{"formula": "suspended 6-cation-layer-thick TiO2 membrane cut parallel to the (001) plane of anatase (I41/amd)", "case": "2×2 cell, with 1 × (3 O replaced by 2 N) on each face per 57 Å² cell", "xc": "PBEsol on r2SCAN+rVV10 geometries", "remark": "not checked against measurements; these methods wrongly put other TiO2 phases below rutile", "energy relative to the bulk rutile (P42/mnm) phase and free NH3 and H2O at 0 K [meV per cation]": 597.0, "relative energy of the corresponding bulk phase (bulk rutile, P42/mnm, taken as zero) [meV per cation]": -63.4}